First-principles data

(0001) surface of β-Si₃N₄ covered with NH₂ (6.0 nm⁻²) and NH (6.0 nm⁻²), reaction N-Zr(C5H5)(NMe2)2* + N2H4 → N-Zr(C5H5)(NMe2)(NHNH2)* + HNMe2 (co-reactant's ligand exchange; following N-H* + ZrCp(NMe2)3 → N-Zr(C5H5)(NMe2)2* + HNMe2; the grafted Zr is bonded to one NH of the surface), simulation box cross-sectional area: 1.50 nm2 by transition-state theory on r2SCAN+rVV10 (remark: this method missed its lab check on barriers) -> log10 of the rate of crossing the barrier in s⁻¹ (from the gas at 1 Torr, per free site, 100 °C) -1.6, log10 of the rate of crossing the barrier in s⁻¹ (from the gas at 1 Torr, per free site, 200 °C) -0.9, log10 of the rate of crossing the barrier in s⁻¹ (from the gas at 1 Torr, per free site, 300 °C) -0.4, log10 of the rate of crossing the barrier in s⁻¹ (from the gas at 1 Torr, per free site, 400 °C) -0.1, log10 of the rate constant of crossing the barrier in s⁻¹ (from the adsorbed state, 100 °C) 2.4, log10 of the rate constant of crossing the barrier in s⁻¹ (from the adsorbed state, 200 °C) 4.4
Si(110) covered by 1 ML F (one per top Si atom), etch step (*Si)SiF3 + Br(g) → *Si• + SiBrF3(g) (Br• breaking the last Si-Si back bond; once the site has reacted with 2 F2), periodic surface cell, 1.25 nm² in area by transition-state theory on r2SCAN+rVV10 (remark: this method missed its lab check on barriers; a lower path may exist; semilocal DFT tends to lower or remove radicals' barriers; without the halogen atom's spin-orbit coupling) -> log10 of the rate of crossing the barrier in s⁻¹ (from the gas at 1 Torr, per free site, 25 °C) -0.5, log10 of the rate of crossing the barrier in s⁻¹ (from the gas at 1 Torr, per free site, 250 °C) 1.5, log10 of the rate of crossing the barrier in s⁻¹ (from the gas at 1 Torr, per free site, 600 °C) 2.6
α-cristobalite SiO2(101) with 4.9 single silanols per nm², reaction O-H* + AsCl3 → O-AsCl2* + HCl (first ligand exchange), 1.63 nm² cell by transition-state theory on HSE06-D3(BJ)//r2SCAN+rVV10 with a CCSD(T) cluster correction (remark: r2SCAN+rVV10 missed its lab check on barriers) -> log10 of the rate of crossing the barrier in s⁻¹ (from the gas at 1 Torr, per free site, 100 °C) -7.1, log10 of the rate of crossing the barrier in s⁻¹ (from the gas at 1 Torr, per free site, 200 °C) -5.6, log10 of the rate of crossing the barrier in s⁻¹ (from the gas at 1 Torr, per free site, 300 °C) -4.6, log10 of the rate of crossing the barrier in s⁻¹ (from the gas at 1 Torr, per free site, 400 °C) -3.8, log10 of the rate constant of crossing the barrier in s⁻¹ (from the adsorbed state, 100 °C) -3.1, log10 of the rate constant of crossing the barrier in s⁻¹ (from the adsorbed state, 200 °C) 0.0
F-terminated Si₀.₅Ge₀.₅(100)-(2×1) with one F per dimer atom, etch step (*Ge)(*Si)(*SiF)GeF + HF(g) → (*Ge)(*SiF)GeF2 + *SiH (HF breaking the Ge-Si back bond), Ge with F at 1.75 Å, Si at 2.40 and 2.47 Å and Ge at 2.44 Å in the initial state, 2.40 Å bond ruptured, 1.22 nm² per cell by transition-state theory on RPBE//r2SCAN+rVV10 (remark: r2SCAN+rVV10 missed its lab check on barriers; one random arrangement of the alloy) -> log10 of the rate of crossing the barrier in s⁻¹ (from the gas at 1 Torr, per free site, 25 °C) -23.6, log10 of the rate of crossing the barrier in s⁻¹ (from the gas at 1 Torr, per free site, 250 °C) -12.3, log10 of the rate of crossing the barrier in s⁻¹ (from the gas at 1 Torr, per free site, 600 °C) -6.1
adatom-reconstructed clean Ge(111)-2×2, reaction GeH3SiH3(g) → GeH2SiH3* + H* (dissociative adsorption; GeH2SiH3 goes to the Ge rest atom and H to the Ge adatom) at an adatom and the nearest rest atom (bare Ge and bare Ge), slab model with a 1.66 nm² lateral cell by transition-state theory on HSE06-D3(BJ)//r2SCAN+rVV10 (remark: r2SCAN+rVV10 missed its lab check on barriers; a lower path may exist) -> log10 of the rate of crossing the barrier in s⁻¹ (from the gas at 1 Torr, per free site, 300 °C) -0.1, log10 of the rate of crossing the barrier in s⁻¹ (from the gas at 1 Torr, per free site, 400 °C) 0.1, log10 of the rate of crossing the barrier in s⁻¹ (from the gas at 1 Torr, per free site, 500 °C) 0.2, log10 of the rate constant of crossing the barrier in s⁻¹ (from the adsorbed state, 300 °C) 5.7, log10 of the rate constant of crossing the barrier in s⁻¹ (from the adsorbed state, 400 °C) 6.5, log10 of the rate constant of crossing the barrier in s⁻¹ (from the adsorbed state, 500 °C) 7.1
chlorinated α-Al₂O₃(0001) (terminal Cl density 5.1 nm⁻², bridging OH density 5.1 nm⁻²), reaction O-H* + WF6 → O-WF5* + HF (first ligand exchange), simulation box cross-sectional area: 1.37 nm2 by transition-state theory on RPBE//r2SCAN+rVV10 (remark: r2SCAN+rVV10 missed its lab check on barriers; a higher saddle may lie on the way; a lower path may exist; other bonds change too) -> log10 of the rate of crossing the barrier in s⁻¹ (from the gas at 1 Torr, per free site, 100 °C) -50.9, log10 of the rate of crossing the barrier in s⁻¹ (from the gas at 1 Torr, per free site, 200 °C) -40.0, log10 of the rate of crossing the barrier in s⁻¹ (from the gas at 1 Torr, per free site, 300 °C) -32.8, log10 of the rate of crossing the barrier in s⁻¹ (from the gas at 1 Torr, per free site, 400 °C) -27.8
β-ZrF4(100) with one added ZrF4 unit, ligand transfer F* + SOCl2 → Cl* + SOFCl, which hands Cl to the added Zr atom (originally bonded to 6 F), 1.54 nm² cell by transition-state theory on r2SCAN+rVV10 (remark: this method missed its lab check on barriers; a higher saddle may lie on the way; the barrier may be largely the molecule's release from another site) -> log10 of the rate of crossing the barrier in s⁻¹ (from the gas at 1 Torr, per free site, 150 °C) -3.7, log10 of the rate of crossing the barrier in s⁻¹ (from the gas at 1 Torr, per free site, 250 °C) -2.9, log10 of the rate of crossing the barrier in s⁻¹ (from the gas at 1 Torr, per free site, 350 °C) -2.3, log10 of the rate constant of crossing the barrier in s⁻¹ (from the adsorbed state, 150 °C) -1.9, log10 of the rate constant of crossing the barrier in s⁻¹ (from the adsorbed state, 250 °C) 1.0, log10 of the rate constant of crossing the barrier in s⁻¹ (from the adsorbed state, 350 °C) 2.9
H-passivated InN(0001), reaction GeH4(g) + H* → GeH3* + H2(g) (exchange with a surface group; the molecule's H atom bonds to the surface group's H atom, and the rest of the molecule stays on the surface) at a surface In atom, θ(H) = 3/4, in-plane cell area 1.30 nm² by transition-state theory on rev-vdW-DF2//r2SCAN+rVV10 (remark: not checked against measurements) -> log10 of the rate of crossing the barrier in s⁻¹ (from the gas at 1 Torr, per free site, 400 °C) 1.0, log10 of the rate of crossing the barrier in s⁻¹ (from the gas at 1 Torr, per free site, 550 °C) 1.5, log10 of the rate of crossing the barrier in s⁻¹ (from the gas at 1 Torr, per free site, 700 °C) 1.8, log10 of the rate constant of crossing the barrier in s⁻¹ (from the adsorbed state, 400 °C) 6.4, log10 of the rate constant of crossing the barrier in s⁻¹ (from the adsorbed state, 550 °C) 7.4, log10 of the rate constant of crossing the barrier in s⁻¹ (from the adsorbed state, 700 °C) 8.0